Calculations on monoclinic Ag4CuInSn2 (Pm, no. 6) with PET-OMat-S (machine-learned potential) yield a bulk modulus of 62 GPa.